Simulation summary

LaSc2S3 (P-3m1, #164) was studied in PET-OMat-S (machine-learned potential), where its atomic volume equals 20.1 A^3/atom.
Within r2SCAN+D3(BJ), TiSnTaSe6 (P3m1, #156) (+2% (10-10) biaxial strain) is found to have an atomic volume of 24.2 A^3/atom.
Fr2RbBiH2F4 (I4/mmm) was studied in PBEsol, where its atomic volume equals 23.4 A^3/atom.
Within PBEsol, PbHgS2 (P3m1) is found to have an atomic volume of 29.5 A^3/atom.
Mg2CdZnTe4 (R3m) was studied in HSE06, where its atomic volume equals 33.0 A^3/atom.
Within PET-MAD-S 1.6 (machine-learned potential), Ag4SnSb (P4mm) is found to have an atomic volume of 20.8 A^3/atom.
Within PET-OMat-S (machine-learned potential), Na2CdCl4 (Cmmm, #65) is found to have an atomic volume of 26.3 A^3/atom.
Within r2SCAN+D3(BJ), SnH4 (C2/c, #15) (at a pressure of 1 GPa) is found to have an atomic volume of 13.1 A^3/atom.
Within PBEsol, GaBNAs (Pmc21, #26) is found to have an atomic volume of 12.6 A^3/atom.
Within PET-MAD-S 1.6 (machine-learned potential), SrTiV2O8 (P-3m1, #164) is found to have an atomic volume of 14.6 A^3/atom.
Fe5Co (Cmmm, #65) was studied in PBEsol, where its atomic volume equals 11.0 A^3/atom.
Within r2SCAN+rVV10, GeSb2Te4 (R3m, #160) is found to have an atomic volume of 31.5 A^3/atom.